Computed values

With DFT-r2SCAN, we obtain for hexagonal CaLa₅Al₃ intermetallic (P6₃/mcm) a Ca-3d N(EF) per eV per Ca atom of 0.19, a La-5d N(EF) per eV per La atom of 1.22, a La-4f N(EF) per eV per La atom of 0.13 and an Al-3p N(EF) per eV per Al atom of 0.39.
With DFT-r2SCAN, we obtain for cubic HfCo₄Au intermetallic (F-43m) a ħω_p of 3.88 eV, an RMS Fermi velocity of 2.72 ×10⁵ m/s, a product of electrical resistivity ρ and carrier mean free path λ of 10.7 ×10⁻¹⁶ Ω m² and a spin polarisation of the current of 42 %.
Calculations on orthorhombic strontium rhodium oxide SrRhO₂ (Cmcm) with DFT-r2SCAN yield an EFG tensor eigenvalue Vzz for Sr of -9.09 ×10²¹ V/m², a (Vxx − Vyy)/Vzz at the Sr site of 0.95, an abs(CQ) for Sr of 67.1 MHz, a maximum strontium nuclear quadrupole resonance (NQR) frequency of 10.3 MHz, an EFG tensor eigenvalue Vzz for Rh of -5.74 ×10²¹ V/m² and a (Vxx − Vyy)/Vzz at the Rh site of 0.14.
With DFT-r2SCAN, we obtain for Mo2IrB2 (Pnnm) a formation energy of -0.43 eV per atom.
Calculations on RbAg2PS4 (I-42m) with DFT-r2SCAN yield a me* in the ab plane of 0.25 m_e and a me*[001] of 0.33 m_e.
Calculations on monoclinic potassium vanadium bromide K₂V₃Br₈ (C2/m) with r2SCAN+U+rVV10 shifted to the HSE06 gap yield a lowest photon energy with direct absorption coefficient α_dir ≥ 1 μm⁻¹ of 4.24 eV, a calculated absorption onset relative to the band gap of 0.21 eV, a lowest photon energy with direct absorption coefficient α_dir ≥ 10 μm⁻¹ of 5.77 eV, a linear absorption coefficient (direct transitions, 589 nm) of 0.00 per μm and an ideal solar cell efficiency η (thickness L = 0.5 μm, direct absorption) of 0.0 %.
With DFT-r2SCAN, we obtain for CoScTe (F-43m) a formation energy of -0.77 eV per atom.
With DFT-r2SCAN, we obtain for tetragonal Ba₂In₃Ga₄Al intermetallic (P-4m2) an average QTAIM atomic volume of Ba of 27.8 Å³, an average QTAIM atomic volume of In of 26.6 Å³, an average QTAIM atomic volume of Ga of 24.7 Å³ and an average QTAIM atomic volume of Al of 20.0 Å³.